DFT results

r2SCAN molecular dynamics gives the recoil ejection of F from the surface of F-modified Ge(100) (15.6 F atoms/nm² added to the clean p(2×2) buckled-dimer surface) (6.694 eV F recoil perpendicular to and away from the surface, outermost site, 1 F–Ge surface bond, cell area 1.28 nm², 0 K, one run) a greatest force pulling the F back of 3.56 eV/Å, a rise of the F at the greatest force of 0.71 Å, an angle of its flight from the normal (as the F comes clear) of 34 degrees, a kinetic energy of its lateral motion (as the F comes clear) of 0.43 eV, a kinetic energy of the slab (as the F comes clear) of 0.64 eV and a largest displacement in the slab (as the F comes clear) of 0.66 Å.
r2SCAN molecular dynamics predicts that the recoil ejection of F from the surface of initially bare cubic TaN(100), then modified (added F: 5.2 per nm²) (6.21 eV F recoil perpendicular to and away from the surface, outermost site, 1 F–Ta surface bond, cell area 0.77 nm², 0 K, one run) (remark: the fragment may still share charge with the slab where its flight was stopped) has a greatest force pulling the F back of 3.59 eV/Å, a rise of the F at the greatest force of 0.53 Å, an angle of its flight from the normal (as the F comes clear) of 4 degrees, a kinetic energy of its lateral motion (as the F comes clear) of 0.00 eV, a kinetic energy of the slab (as the F comes clear) of 0.08 eV and a largest displacement in the slab (as the F comes clear) of 0.21 Å.